DFT results

Task: estimate the r2SCAN+rVV10 result for the (0001) surface of Na2ZrN2 (P-3m1).
Answer: E_vac − EF 2.44 eV

Task: estimate the PBE result for Hf2Pd(103) (No. 139).
Answer: E_vac − EF 3.96 eV